Calculated properties

- tetragonal ordered ZnTe₀.₈Se₀.₂ (I4̄, No. 82): r2SCAN+rVV10, with faces that a learned potential relaxed and DFT didn't formation energy of a 5 nm nanoparticle from MLIP-relaxed slabs (no DFT relaxation) -0.483 eV per atom
- monoclinic CoTaTe₂ (P2₁/c, No. 14): r2SCAN+rVV10, with faces that a learned potential relaxed and DFT didn't formation energy of a 5 nm nanoparticle from MLIP-relaxed slabs (no DFT relaxation) -0.183 eV per atom
- Ni3O(OH)4 (C2/m): r2SCAN+U, with faces that a learned potential relaxed and DFT didn't formation energy of a 5 nm nanoparticle from MLIP-relaxed slabs (no DFT relaxation) -1.084 eV per atom
- tetragonal In₄SbSe₃ (I4/mmm, No. 139), face: (0 0 1): r2SCAN+rVV10, with faces that a learned potential relaxed and DFT didn't formation energy of a 5 nm nanoparticle from MLIP-relaxed slabs (no DFT relaxation) -0.388 eV per atom
- monoclinic SrHf(PO₄)₂ (C2/m, No. 12), face: (3 1 2): r2SCAN, with faces that a learned potential relaxed and DFT didn't formation energy of a 5 nm nanoparticle from MLIP-relaxed slabs (no DFT relaxation) -2.970 eV per atom
- tetragonal TiBi₄ (P4/mcc, No. 124), face: (0 0 1): r2SCAN+rVV10, with faces that a learned potential relaxed and DFT didn't formation energy of a 5 nm nanoparticle from MLIP-relaxed slabs (no DFT relaxation) 0.053 eV per atom
- ilmenite-type CuVO3 (R-3): r2SCAN+U, with faces that a learned potential relaxed and DFT didn't formation energy of a 5 nm nanoparticle from MLIP-relaxed slabs (no DFT relaxation) -1.736 eV per atom
- orthorhombic Lu₂ReC₂ (Pnma, No. 62): r2SCAN, with faces that a learned potential relaxed and DFT didn't formation energy of a 5 nm nanoparticle from MLIP-relaxed slabs (no DFT relaxation) -0.321 eV per atom
- tetragonal TlNi₂S₂ (I4/mmm, No. 139): r2SCAN, with faces that a learned potential relaxed and DFT didn't formation energy of a 5 nm nanoparticle from MLIP-relaxed slabs (no DFT relaxation) -0.316 eV per atom
- rhombohedral NiSc₇Br₁₂ (R3̄, No. 148): r2SCAN+rVV10, with faces that a learned potential relaxed and DFT didn't formation energy of a 5 nm nanoparticle from MLIP-relaxed slabs (no DFT relaxation) -1.627 eV per atom
- tetragonal Fe₂Co₂Al₇ (I4/mmm, No. 139): r2SCAN, with faces that a learned potential relaxed and DFT didn't formation energy of a 5 nm nanoparticle from MLIP-relaxed slabs (no DFT relaxation) -0.146 eV per atom
- monoclinic Ca₂Ni₃O₈ (C2/m, No. 12), face: (1 0 0): r2SCAN+U, with faces that a learned potential relaxed and DFT didn't formation energy of a 5 nm nanoparticle from MLIP-relaxed slabs (no DFT relaxation) -1.476 eV per atom
- orthorhombic Y₂Co₅B₄ (Fmmm, No. 69): r2SCAN, with faces that a learned potential relaxed and DFT didn't formation energy of a 5 nm nanoparticle from MLIP-relaxed slabs (no DFT relaxation) -0.233 eV per atom
- CeSmSi (I4/mmm), face: (0 0 1): r2SCAN+rVV10, with faces that a learned potential relaxed and DFT didn't formation energy of a 5 nm nanoparticle from MLIP-relaxed slabs (no DFT relaxation) -0.427 eV per atom
- Li13Sn5 (P-3m1): r2SCAN+rVV10, with faces that a learned potential relaxed and DFT didn't formation energy of a 5 nm nanoparticle from MLIP-relaxed slabs (no DFT relaxation) -0.344 eV per atom
- SrAu2O4 (I41/a), face: (0 0 1): r2SCAN+U, with faces that a learned potential relaxed and DFT didn't formation energy of a 5 nm nanoparticle from MLIP-relaxed slabs (no DFT relaxation) -1.144 eV per atom
- TiAl3-type VPd₃: r2SCAN, with faces that a learned potential relaxed and DFT didn't formation energy of a 5 nm nanoparticle from MLIP-relaxed slabs (no DFT relaxation) -0.012 eV per atom
- triclinic Hf₁₅SnO₃₂ (P1, No. 1): r2SCAN, with faces that a learned potential relaxed and DFT didn't formation energy of a 5 nm nanoparticle from MLIP-relaxed slabs (no DFT relaxation) -3.518 eV per atom
- triclinic AgZn₃GaS₅ (P1, No. 1): r2SCAN+rVV10, with faces that a learned potential relaxed and DFT didn't formation energy of a 5 nm nanoparticle from MLIP-relaxed slabs (no DFT relaxation) -0.711 eV per atom
- schreibersite (Fe₃P): r2SCAN, with faces that a learned potential relaxed and DFT didn't formation energy of a 5 nm nanoparticle from MLIP-relaxed slabs (no DFT relaxation) -0.072 eV per atom
- Ti3MoB4 (Amm2): r2SCAN, with faces that a learned potential relaxed and DFT didn't formation energy of a 5 nm nanoparticle from MLIP-relaxed slabs (no DFT relaxation) -0.591 eV per atom
- cubic ZrB₁₂ (Fm3̄m, No. 225), face: (1 0 0): r2SCAN, with faces that a learned potential relaxed and DFT didn't formation energy of a 5 nm nanoparticle from MLIP-relaxed slabs (no DFT relaxation) -0.039 eV per atom
- triclinic Li₉Nb₁₄S₂₈ (P1̄, No. 2): r2SCAN, with faces that a learned potential relaxed and DFT didn't formation energy of a 5 nm nanoparticle from MLIP-relaxed slabs (no DFT relaxation) -1.300 eV per atom
- orthorhombic perovskite SrZrO₃ (Pnma, No. 62), face: (0 1 1): r2SCAN+rVV10, with faces that a learned potential relaxed and DFT didn't formation energy of a 5 nm nanoparticle from MLIP-relaxed slabs (no DFT relaxation) -3.493 eV per atom